C$_{11}$H$_{7}$AuIN (P-1), at 2 GPa; rVV10 (remark: doubtful: the cell isn't fully relaxed); frequency of the lowest Γ-point optical mode (negative values denote imaginary frequencies): 27.28 cm⁻¹
CuCsO (I4/mmm); GGA-PBEsol; G$_{H}$: 9.08 GPa; VRH-averaged elastic modulus E: 24.51 GPa; C11: 43.59 GPa; C12: 19.87 GPa; C13: 16.59 GPa
VTaGe (Imma); HSE; electronic DOS in a window of about ±0.2 eV centered on the Fermi energy: 0.381 states/eV per atom; G$_{H}$: 104.0 GPa; VRH-averaged elastic modulus E: 267.9 GPa; VRH Poisson's ratio: 0.288; isotropic aggregate V$_{P}$: 5.559 km/s; isotropic aggregate V$_{S}$: 3.034 km/s
Cu$_{4}$Ni$_{3}$Ir (Cmm2); r²SCAN+rVV10; mean atomic volume: 11.4 Å^3/atom
Fe$_{2}$WCSn (P4/mmm), -2% biaxial strain in the (001) plane; GGA-PBEsol; magnetic moment: 0.64 μB/atom
TaAs (I4$_{1}$md), +1% uniaxial strain along [100]; r²SCAN+D3(BJ)-ATM; strain energy: 0.968 meV per atom; stress along the uniaxial loading direction (positive for tension): 1.707 GPa
MoWN4 (P-6m2), +1% biaxial strain in the (11-20) plane; GGA-PBEsol (remark: doubtful); average electron effective mass: 0.87 m_e
GaZnAgSe$_{3}$ (Cm), +0.5% uniaxial strain along [010]; HSE; calculated minimum vertical band gap: 1.095 eV; strain energy: 0.119 meV per atom; stress along the uniaxial loading direction (positive for tension): 0.312 GPa
Cu$_{3}$Pt (Pmm2), -3% uniaxial strain along [010], other dimensions held; optB88-vdW; electronic DOS in a window of about ±0.2 eV centered on the Fermi energy: 0.321 states/eV per atom; Fermi velocity averaged over the Fermi surface: 6.485 10⁵ m/s
AlPd$_{2}$Pt (P4/mmm); GGA-PBEsol; C13: 180.3 GPa; C33: 280.5 GPa; C44: 108.0 GPa; VRH Poisson's ratio: 0.339; isotropic aggregate V$_{P}$: 4.990 km/s; isotropic aggregate V$_{S}$: 2.463 km/s
FePt2Zn (P4/mmm); BLYP; electronic DOS in a window of about ±0.2 eV centered on the Fermi energy: 0.461 states/eV per atom; Fermi velocity averaged over the Fermi surface: 5.696 10⁵ m/s; spin polarization near the Fermi level: -40.89 %; maximum site-projected spin moment: 3.002 μB
Pd$_{2}$CoGe$_{4}$ (C2/m); MACE-MPA-0 (machine-learned potential); G$_{H}$: 41.15 GPa; VRH-averaged elastic modulus E: 109.3 GPa; VRH Poisson's ratio: 0.328; isotropic aggregate V$_{P}$: 4.420 km/s; isotropic aggregate V$_{S}$: 2.238 km/s; elastic Debye temperature θ$_{D}$: 295.0 K